1. Mo3B4 in Immm, on the lattice of Ta3B4: r2SCAN-L N(E) within ~0.2 eV of E_F 0.532 states/eV per atom
2. BiTeS in C2/m, +2.4% uniaxial strain along [010]: PET-OMAD-S (machine-learned potential) average volume per atom 30.3 Å³ per atom
3. AgAuCuNbTe4 in P222: r2SCAN+SOC hole conductivity effective mass (directional harmonic mean) 0.400 mₑ
4. Pd2Cd5Ag in Cmmm: DFT-LDA average volume per atom 17.1 Å³ per atom